Task: estimate the HISS result for a (100) slab of Ga2InAsSb2 (Imm2, no. 44) (8.6 Å film).
Answer: E_vac − E_VBM 5.4 eV

Task: estimate the WC result for a (100) slab of ordered In0.2Al0.8Sb (I-4m2, no. 119) (6.6 Å film).
Answer: E_vac − E_VBM 4.7 eV

Q: What does HSE06+D3(BJ) give for an atomically thin sheet of ordered WS1.5Te0.5 (C2/m, no. 12) (4 layers)?
A: The E_vac − E_VBM is 4.6 eV.

Q: What does HISS give for an atomically thin sheet of ScSeCl (Pmmn, no. 59) (3 layers)?
A: The E_vac − E_VBM is 6.9 eV.